Calculated properties

- IrF4 (iridium fluoride) (Fdd2, #43), (010) face, slab thickness = 16.7 Å: HSE06 total magnetic moment per atom 0.31 μB per atom
- CaMgS2 (calcium magnesium sulfide), slab model of the (001) surface, around 8 Å in thickness, indices relative to the ordered structure's axes, outermost Mg exchanged for Mn: PBEsol mean nearest-neighbor separation 2.516 angstrom, thickness between the outermost atoms 5.607 angstrom, separation between a replacement atom and the closest atom in the rest of the thin film 2.381 angstrom
- BaCoGa4 (Pmma), Ni substituting for Co, 1 in 4: r²SCAN DOS within ~0.4 eV of E_F 0.412 states/eV per atom
- Au6GeBi2 (P-3m1, #164): vdW-DF-cx (remark: doubtful: it includes the strain energy of another functional's geometry) ΔE_f 0.04 eV per atom